Computed values

r²SCAN-D4/SMD//B3LYP-D4 gives the aqueous cleavage of the Si-O bond of Si(OH)3-OC(O)CH3 (a cluster model of deposited SiO2) by HF with H3O⁺ (3 further explicit waters, etchant at 1 mol/L, its parts already together, associative path) (remark: this method missed its lab check; the change with temperature is unreliable) a log10 of the Eyring rate constant per bond (s⁻¹) at 80 °C and 1 M preassociated etchant of 4.7.
PBE0-D3(BJ)/SMD//B3LYP-D4 predicts that Mo–O bond cleavage in MoO2(OH)-OMoO2OH (MoO3 cluster model) by HO2⁻ in aqueous solution with the anion's O–O bond left intact (3 additional explicit waters, etchant concentration 1 mol/L, via initial coordination of the entering group to the metal) (remark: this method missed its lab check; the change with temperature is unreliable; the metal has fewer neighbors than in many solids, so may react far more easily than its film; the metal may hold too few waters; ωB97M-V's barriers on metals are below measured ones; forms with a further bridge, which can be much lower, were left out) has a common logarithm of the transition-state theory (TST) rate per bond per second in 1 molar etchant at 80 °C of 2.4.
PBE0-D3(BJ)/SMD//B3LYP-D4 predicts that F⁻-induced Si-O bond rupture with NH4⁺ present in the Si(OSiH3)(OH)F-OSiH3 cluster model of SiO2 in aqueous media (explicit solvation by 3 extra waters, 1 molar etchant in preassociated form, associative channel) (remark: this method missed its lab check; the change with temperature is unreliable) has a log10 of the Eyring rate constant per bond (s⁻¹) at 80 °C and 1 M preassociated etchant of 1.0.
PBE0-D3(BJ)/SMD//B3LYP-D4 gives rupture of the Si-O bond in Si(OH)3-OC2H5, a deposited SiO2 cluster model, by HF (aq) (explicit solvation by 3 further H2O, 1 mol dm⁻³ etchant, by an associative mechanism) (remark: this method missed its lab check; the change with temperature is unreliable) a common logarithm of the transition-state theory (TST) rate per bond per second in 1 molar etchant at 80 °C of 1.2.